{"compound": "hexagonal Ru", "space_group": "P63/mmc, no. 194", "system": "exchange of a solute Re atom with a neighboring Ru vacancy, jump vector (1, 1, 0) in fractional coordinates, jump length 2.7 Å", "method": "RPBE + a wind-force scattering model", "remark": "the same calculation in r2SCAN missed its lab check; its sign is often wrong in transition metals", "electron-wind coefficient K, the wind's effective charge times the resistivity (negative if pushed along the electron flow) (current along the jump) [μΩ cm]": 185}
{"compound": "clean (110) surface of molybdenum", "system": "reaction Hf(NMe2)4 → C8H23HfN4* + H* (by C-H scission; Hf(NMe2)4 = tetrakis(dimethylamido)hafnium) at a full inhibitor layer of pyridine (bound by pyridine → C5H4N* + ½ H2; 4.6 per nm²), 1.54 nm² surface unit cell, gas-phase pressure of 10 Pa", "method": "transition-state theory on optB88-vdW//r²SCAN+rVV10", "remark": "not checked against measurements; a product has no bond to the surface, and might desorb; assumes that the H is carried off; with estimated vibrations", "log10 of the net rate per site in s⁻¹, ignoring competing reactions (150 °C)": -21.0, "log10 of the net rate per site in s⁻¹, ignoring competing reactions (250 °C)": -18.2, "log10 of the net rate per site in s⁻¹, ignoring competing reactions (350 °C)": -16.2}
{"compound": "H-covered Si(001)-2×1, strained by +1.5% in its plane", "system": "reaction H(g) + H* → H2(g) (abstraction by a radical) at a surface Si atom, surface supercell of 2.44 nm²", "method": "RPBE//r²SCAN+rVV10", "remark": "not checked against measurements", "reaction energy (from the separated reactants to the separated products) [eV]": -1.23, "reaction energy (from the separated reactants to the adsorbed products, before desorption) [eV]": -1.23, "desorption energy of the gaseous product [eV]": 0.00}
{"compound": "a shorted capacitor of polar (Pca21) ZrO2 (111) between Cu(111) electrodes", "system": "6 cation planes thick, fcc Cu strained to fit the film, abrupt single-domain model, polarization counted from cubic fluorite, at the interface that the polarization points toward", "method": "r²SCAN+rVV10", "remark": "not checked against measurements; the electrode is strained by up to 5.3%", "distance from the film's outermost cations to the electrode's first plane [Å]": 2.80, "buckling of the electrode's first plane [Å]": 0.42, "Bader charge of the nearer half of the electrode [e/nm²]": -0.66, "mean Bader charge of the film's outermost O [e]": -1.31, "greatest height of the film's O beyond its outermost cations [Å]": 0.89}
{"compound": "gaseous AlOBr⁻", "system": "doublet, anion of: bromooxoaluminium", "method": "ωB97X-D3(BJ)", "Al-O distance [Å]": 1.632, "Al-Br distance [Å]": 2.406, "Br-Al-O angle [degrees]": 127}
{"compound": "surface decomposition of N(CH3)2* to CH3NCH2* + H* on the Si termination of NiSi2(111)", "method": "rev-vdW-DF2", "C-H distance in the transition state (breaking bond) [Å]": 1.82, "magnitude of the transition state's imaginary frequency (rigid slab) [cm-1]": 484, "net Bader charge on the adsorbate in the transition state [e]": -0.80, "zero-point correction to the forward barrier [eV]": -0.15}
{"compound": "carbon–cesium neutral-atom pair in isolation", "system": "lowest state found, head-on (180° c.m. scattering), c.m. energies", "method": "scalar-relativistic PBE0", "remark": "not checked against measurements", "distance of closest approach (at 1000 eV) [Å]": 0.4405, "distance of closest approach (at 3000 eV) [Å]": 0.2785}
{"compound": "the gas-phase dissociation GeCl2(NHMe2)⁺ → GeCl(NHMe2)⁺ + Cl", "method": "ωB97M-V//ωB97X-D3(BJ)", "remark": "not checked against measurements", "dissociation energy at 0 K [eV]": 1.84}